| Compound | System | Theory | Remark | Result |
|---|---|---|---|---|
| clean Cu(111) | HfCl4 adsorbed on a full inhibitor layer of FC6H4NH2 (bound by FC6H4NH2 → C6H5NF* + ½ H2; 5.4 per nm²), 1.48 nm² cell | r2SCAN+rVV10 | not checked against measurements | molecular adsorption energy (negative if bound) -0.47 eV |
| aminated (001) surface of monoclinic HfO$_{2}$ with bridging NH$_{2}$ and OH densities of 3.8 and 3.8 nm⁻², respectively | reaction O-H* + MoF6 → O-MoF5* + HF, 1.06 nm² cell, gas at 10 Pa | transition-state theory on r2SCAN+rVV10 | this method missed its lab check on sticking probabilities; a lower path may exist; the slab has a lower form | log10 of the reverse rate constant in s⁻¹ at 250 °C 10.0; base-10 logarithm of the reactive sticking coefficient, 250 °C -0.2 |
| amorphous SiO2 with 4.1 OH per nm² | reaction [C5H13O2Si]* + Ru(PhEt)(Et-chd) → [C5H13O2Si]Ru(PhEt)* + Et-chd (Ru(PhEt)(Et-chd) = (1-ethyl-1,4-cyclohexadiene)(ethylbenzene)ruthenium) at a full inhibitor layer of trimethoxy(propyl)silane (bound by Si(nPr)(OMe)3 + H* → SiC5H13O2* + CH4O; 2.8 per nm²), 1.45 nm² cell, gas at 10 Pa | transition-state theory on HSE06-D3(BJ)//r2SCAN+rVV10 | not checked against measurements; from a constrained structure, not a true saddle; one patch of a glass that a learned potential made; the constraint may raise the top; the slab has a lower form; the true top may be higher; with estimated vibrations | log10[k(250 °C)/s⁻¹] for the adsorbed precursor state reacting -17.2 |
| bare W(110) | reaction [C4H9S]* + Ru(EtCp)2 → EtCp* + [C4H9S]Ru(EtCp) (Ru(EtCp)2 = bis(ethylcyclopentadienyl)ruthenium) at a full inhibitor layer of butanethiol (bound by BuSH → C4H9S* + ½ H2; 6.1 per nm²), less one molecule per cell,, 1.48 nm² cell, gas at 10 Pa | transition-state theory on r2SCAN+rVV10 | not checked against measurements; from a constrained structure, not a true saddle; the final products' energy is unknown; the reference layer relaxed to a lower form; with estimated vibrations | lg(r$_{net}$ / s⁻¹) per site, competing pathways excluded, T = 150 °C -62.2; lg(r$_{net}$ / s⁻¹) per site, competing pathways excluded, T = 250 °C -50.6; lg(r$_{net}$ / s⁻¹) per site, competing pathways excluded, T = 350 °C -42.8 |
| clean TiN(100) | reaction [C2H5S]* + MoCl5 → Cl* + [C2H5S]MoCl4* at a full inhibitor layer of ethanethiol (bound by EtSH → C2H5S* + ½ H2; 5.0 per nm²), 1.78 nm² cell | r2SCAN+rVV10 | not checked against measurements; in the adsorbed product the ligand only bridges to the surface; other bonds change too | ΔE, separated reactants → adsorbed products -2.69 eV |
| clean Ru(0001) | reaction HfCp2Me2 → C12H15Hf* + H* (by C-H scission; HfCp2Me2 = bis(cyclopentadienyl)dimethylhafnium) at a full inhibitor layer of bis(dimethylamino)dimethylsilane (bound by SiMe2(NMe2)2 → SiC6H17N2* + ½ H2; 1.9 per nm²), 1.57 nm² cell | r2SCAN+rVV10 | an unconfirmed saddle; the inhibitors move aside, over an unknown barrier | net Bader charge of the reacting Ru atom at the TS 0.08 e; net Bader charge of the reacting C atom at the TS -0.29 e; net Bader charge of the reacting H atom at the TS -0.04 e |